DFT results

We ran PBE+D3(BJ) on trigonal selenium (space group P3221, no. 154) (under biaxial strain of -3.6% in the (0001) plane) and found that its E_strain is 7.536 meV atom⁻¹ and its mean in-plane stress (negative in compression) is -1.444 GPa.

When EuFe2PAs (space group I4mm, no. 107) (-2.4% [100] uniaxial strain) is calculated with SevenNet-0 (machine-learned potential), the E_strain is 2.876 meV atom⁻¹ and the longitudinal stress in uniaxial tension (+) or compression (−) is -2.288 GPa.